Computed values

| compound | space group | case | functional | remark | result |
|---|---|---|---|---|---|
| Mg<sub>4</sub>SnSe<sub>5</sub> | Imm2 | - | hybrid DFT (HSE06) | - | density 3.587 g/cm3; average distance from each atom to its closest neighbor 2.602 Å; lattice parameter a 4.229 Å; b-axis lattice constant 22.20 Å; lattice constant c 6.023 Å; average bond length from Se to its 4 closest atoms 2.648 Å |
| KIBr2 | R-3m | Te substituting for Br, 1 in 14 | DFT (r2SCAN) | - | M<sub>tot</sub> per cell 1 Bohr magnetons; maximum spin magnetic moment on a single atom 0.440 Bohr magnetons |
| Na<sub>2</sub>LiRhH<sub>6</sub> | P-3m1 | - | DFT (r2SCAN) | - | lattice parameter a 5.184 Å; lattice constant c 4.952 Å |
| Sn<sub>3</sub>Cl<sub>8</sub> | P2<sub>1</sub>/c | - | DFT (r2SCAN) | - | average electron effective mass 2.59 m_e |
| Y<sub>3</sub>Bi<sub>2</sub>S | P-3m1 | - | DFT (r2SCAN) | - | V/N 27.8 Å^3/atom |
| HfCoGe | Pnma | (100)-oriented surface, 6.4 Å film | hybrid DFT (HSE06) | - | computed electronic band gap 0.00 eV |
| CaSiN<sub>2</sub> | I-42d | Sb<sub>Si</sub>, 1 in 16 | DFT (PBEsol) | - | M<sub>tot</sub> per cell 1 Bohr magnetons; maximum spin magnetic moment on a single atom 0.112 Bohr magnetons |
| Pb2SnSTeSe | Cm | - | hybrid DFT (HSE06) | - | average electron effective mass 0.16 m_e |
| Na<sub>4</sub>NiTeO<sub>6</sub> | P-1 | neutral V<sub>Na</sub> (site 5 of 5), 48-atom cell, from the pure elements | SCAN+rVV10 | doubtful: it includes the strain energy of another functional's geometry | defect formation energy 3.56 eV |
| AuCu | I4<sub>1</sub>/amd | (110)-oriented surface, 12.0 Å film | DFT (r2SCAN) | - | average distance from each atom to its closest neighbor 2.638 Å; slab thickness between the outermost nuclei 10.63 Å; minimum interatomic distance 2.554 Å |
| Ga<sub>5</sub>PAs<sub>3</sub>Sb | R3m | (11-20)-oriented surface, 4.0 Å film | hybrid DFT (HSE06) | - | computed electronic band gap 2.21 eV |
| Mg<sub>7</sub>CdGe<sub>4</sub>O<sub>16</sub> | Cmm2 | close pair | hybrid DFT (HSE06) | - | shortest Cd–Cd distance 2.938 Å |
| Co<sub>8</sub>B<sub>3</sub>C | C2/m | - | DFT (r2SCAN) | - | average bond length from C to its 6 closest atoms 1.907 Å; average bond length from B to its 6 closest atoms 1.990 Å |
| CaMgAu<sub>2</sub> | P4/mmm | (110)-oriented surface, 9.7 Å film | HISS+SOC | - | work function 3.23 eV |
| Zr<sub>3</sub>PdZn<sub>8</sub> | Cm | neutral V<sub>Zr</sub> (next to 3 Pd, 12 Zn and 1 Zr), 36-atom cell | hybrid DFT (HSE06) | - | mean density of states in a window of roughly ±0.4 eV centred on E<sub>F</sub> 0.492 states/eV per atom |
| TaW<sub>6</sub>Mo | P4/mmm | Zr<sub>Ta</sub>, 1 in 4 | DFT (r2SCAN) | - | lattice parameter a 4.503 Å; lattice constant c 6.376 Å; average of the 8 shortest interatomic distances from the doping site 2.793 Å; volumetric strain based on volume per atom 0.499 % |
| HfTiAuCu | P4mm | (110)-oriented surface, 4.6 Å film | hybrid DFT (HSE06) | - | work function 4.31 eV |
| ZrNb<sub>2</sub>C<sub>3</sub> | Immm | (010)-oriented surface, 9.0 Å film | PET-OMAD-S (machine-learned potential) | - | E<sub>surf</sub> 1.60 J m⁻² |
| ZnO | Pbca | (100)-oriented surface, 8.2 Å film | MACE-MPA-0 (machine-learned potential) | - | E<sub>surf</sub> 0.54 J m⁻² |
| Ba<sub>2</sub>LaAu | P4mm | (110)-oriented surface, 8.3 Å film | hybrid DFT (HSE06) | doubtful: it includes the strain energy of another functional's geometry | E<sub>surf</sub> 0.40 J m⁻² |
| CsHgBiF<sub>6</sub> | P312 | neutral F<sub>i</sub>, 27-atom cell, from the pure elements | hybrid DFT (HSE06) | - | defect formation energy -0.52 eV |
| K<sub>2</sub>VBr<sub>6</sub> | C2/m | (001)-oriented surface, 5.9 Å film | r2SCAN+D3(BJ)-ATM | - | E<sub>surf</sub> 0.14 J m⁻² |
| Na<sub>2</sub>TiTeO<sub>6</sub> | R-3 | (11-20)-oriented surface, 5.4 Å film | DFT (r2SCAN) | - | CBM depth below vacuum 3.45 eV |
| Ca4Bi3SbO14 | C2/m | - | SevenNet-0 (machine-learned potential) | - | transverse acoustic velocity v<sub>T</sub> in polycrystalline form 3.141 km/s; Debye characteristic temperature from elastic data 428.3 K |
| FeTaTe<sub>3</sub> | P2<sub>1</sub>/m | - | HSE06+D3(BJ) | - | computed electronic band gap 0.00 eV |
| PtPdSi | Amm2 | (010) surface, 14.9 Å film | DFT (r2SCAN) | - | average distance from each atom to its closest neighbor 2.406 Å; minimum interatomic distance 2.279 Å |
| Sn<sub>2</sub>GeTe<sub>3</sub>Se | Cm | - | hybrid DFT (HSE06) | - | computed electronic band gap 0.00 eV |
| Ru<sub>2</sub>CoAl<sub>3</sub> | P4/nmm | - | DFT (PBEsol) | - | lattice parameter a 4.141 Å; lattice constant c 8.812 Å; density 7.516 g/cm3; average distance from each atom to its closest neighbor 2.530 Å; minimum interatomic distance 2.520 Å |
| La<sub>2</sub>FePd<sub>3</sub>As<sub>4</sub> | C222 | Li<sub>Pd</sub> (4-fold site), 1 in 9 | DFT (PBEsol) | not the ground state | mean density of states in a window of roughly ±0.4 eV centred on E<sub>F</sub> 0.587 states/eV per atom; spin polarization P close to the Fermi level -33.10 %; M<sub>tot</sub> per cell 6.16 Bohr magnetons; maximum spin magnetic moment on a single atom 2.054 Bohr magnetons |
| Sr<sub>3</sub>Si<sub>5</sub> | P31m | As<sub>Si</sub> (8-fold site), 1 in 15 | DFT (r2SCAN) | - | lattice parameter a 7.179 Å; lattice constant c 4.548 Å; average of the 2 shortest interatomic distances from the doping site 2.469 Å; volumetric strain based on volume per atom -0.268 % |
| Co<sub>2</sub>PtNi<sub>2</sub> | - | (10-11) film, about 9 Å thick (on the ordered crystal's own axes), with Fe for the outermost Co | DFT (PBEsol) | - | computed electronic band gap 0.00 eV |
| ordered ZrI<sub>0.5</sub>Br<sub>2.5</sub> | Amm2 | neutral V<sub>Br</sub> (site 2 of 3), 32-atom cell, from the pure elements | PET-OMat-S+D3(BJ) (machine-learned potential) | - | defect formation energy 3.76 eV |